When a free-standing 2D crystal of GaSe is calculated with HSE06@PBE, the valence band maximum below the vacuum level is 6.32 eV.
When the rocksalt PbS(001) surface (9.0 Å thick) is calculated with r2SCAN, the valence band maximum below the vacuum level is 4.61 eV. In the lab, PbS (Fm-3m) shows an ionisation energy of 5 eV (photoemission threshold).
We ran revPBE on a free-standing 2D crystal of MoS2 and found that its valence band maximum below the vacuum level is 5.83 eV.
When a free-standing 2D crystal of AlN is calculated with r2SCAN, the valence band maximum below the vacuum level is 5.55 eV.
When a free-standing 2D crystal of BN [P-6m2] (1-layer-thick film) is calculated with SCAN, the valence band maximum below the vacuum level is 6.07 eV.
We ran PBE on the ordered Si0.5Ge0.5(11-20) surface [R-3m] (H-passivated thin film, t = 6.0 Å) and found that its valence band maximum below the vacuum level is 4.76 eV.
When the (11-20) surface of Zn5S3Se2 [R3m] (7.7 Å film) is calculated with PBEsol, the valence band maximum below the vacuum level is 5.95 eV.
We ran HSE06 on the ScAlO3 perovskite(001) surface (9.9 Å thick) and found that its valence band maximum below the vacuum level is 7.43 eV.
When the Na2PdAs2(100) surface [Cmcm] (6.0 Å thick) is calculated with PBEsol, the valence band maximum below the vacuum level is 2.43 eV.
When a free-standing 2D crystal of Sn3PbS2Se2 is calculated with PBEsol (remark: doubtful), the valence band maximum below the vacuum level is 4.45 eV.
We ran PBE on a free-standing 2D crystal of Si2Ge2H (H → Br in the outermost H layer) and found that its valence band maximum below the vacuum level is 5.35 eV.
When the R8 Si(10-11) surface [R-3] (H-passivated thin film, t = 19.8 Å) is calculated with PBEsol, the valence band maximum below the vacuum level is 4.12 eV.
When a free-standing 2D crystal of ordered In0.5Ga0.5Se [Cm] (1-layer-thick film) is calculated with PBE0@PBE (remark: doubtful), the valence band maximum below the vacuum level is 6.68 eV.
When the (010) surface of InGaAlP3 [Imm2] (9.9 Å film) is calculated with r2SCAN, the valence band maximum below the vacuum level is 5.55 eV.
When a sheet of WMoO6 [Pmn21] (2 layers) is calculated with HSE06@PBE, the valence band maximum below the vacuum level is 9.29 eV.
We ran PBEsol on the ordered Ga0.8Al0.2P(11-20) surface [R3m] (3.8 Å thick) and found that its valence band maximum below the vacuum level is 5.66 eV.
When the ordered Ge0.25Si0.75(110) surface [Pmn21] (H-passivated thin film, t = 10.4 Å) is calculated with PBEsol, the valence band maximum below the vacuum level is 4.91 eV.
When the K2PtSi2(11-20) surface [P-3m1] (8.6 Å thick) is calculated with SCAN, the valence band maximum below the vacuum level is 3.65 eV.
We ran LDA on the (11-20) surface of CdBeSeTe [P3m1] (12.5 Å film) and found that its valence band maximum below the vacuum level is 5.70 eV.
We ran PBE on the La2ScInO6(010) surface [P21/c] (11.5 Å thick) and found that its valence band maximum below the vacuum level is 5.47 eV.
We ran HSE06 on the (10-10) surface of wurtzite ZnS [P63mc] (6.5 Å film) and found that its valence band maximum below the vacuum level is 6.54 eV. As measured, ZnS (phase not stated) has an ionisation energy of 7.5 eV (photothreshold).
We ran r2SCAN on the ordered Cd0.5Mg0.5O(10-10) surface [R-3m] (3.6 Å thick) and found that its valence band maximum below the vacuum level is 4.94 eV.
We ran HSE06@PBE on a free-standing 2D crystal of ordered SnPtS1.5Se2.5 [Pm] (1-layer-thick film) (remark: doubtful) and found that its valence band maximum below the vacuum level is 6.38 eV.
When the ilmenite CdSnO3(0001) surface [R-3] (20.0 Å thick) is calculated with PBEsol, the valence band maximum below the vacuum level is 6.41 eV.